AgMo (Pmma, no. 51) by TPSS → N(E) within ~0.2 eV of E$_{F}$ 0.842 states/eV per atom, average v$_{F}$ 3.776 10⁵ m/s
Ag$_{3}$Al$_{5}$ (Cm, no. 8), -2% (001) biaxial strain by DFT-HSE06 → N(E) within ~0.2 eV of E$_{F}$ 0.201 states/eV per atom, strain energy per atom 6.049 meV atom⁻¹, direction-averaged in-plane stress σ$_{ip}$ (positive for tension) -3.286 GPa
Au$_{3}$Y$_{4}$Zn (P4/mmm, no. 123), -2% (001) biaxial strain by SCAN+rVV10 → N(E) within ~0.2 eV of E$_{F}$ 0.529 states/eV per atom
Nb$_{5}$Ta$_{2}$ (I4/mmm, no. 139) by DFT-r2SCAN → N(E) within ~0.2 eV of E$_{F}$ 1.386 states/eV per atom